When an O atom (bonded to 1 In, 1 Ga and 2 Zn; 3.23 Å from the defect) at an O vacancy holding one H (charge -1; as H on metal; the missing O was bonded to 1 In, 1 Ga and 1 Zn; nearest metals In at 1.5 Å, Ga at 1.6 Å, Ga at 2.6 Å, Ga at 3.5 Å and Ga at 3.6 Å) in amorphous form of InGaZnO₄ is calculated with r²SCAN (remark: not checked against measurements; a learned potential made the glass; the structure isn't a minimum in HSE06; metals trap two of the electrons, and in HSE06 such forms are almost never as stable as charge +1; without the cell's charged background, about 0.2 eV higher per unit of positive charge; with the core hole its sign may differ), the initial-state chemical shift of the O 1s binding energy from its mean in the defect-free film is 0.57 eV and the initial-state contribution to the O 1s binding energy shift, referenced to the same atom with no defect present is -0.18 eV.